According to DFT (r2SCAN), tetragonal Sr3Cu2Sc2O5S2 (I4/mmm) (remark: without LO-TO splitting) has a top zone-centre optical mode of 745 cm⁻¹.